DFT results

trigonal ZrCo2P2 in P-3m1, +3% uniaxial deformation along [11-20]
functional: r2SCAN meta-GGA
density of states within about 0.2 eV of the Fermi level: 0.803 states/eV per atom
energy relative to the unstrained cell: 7.812 meV/atom
uniaxial stress, positive in tension: 6.113 GPa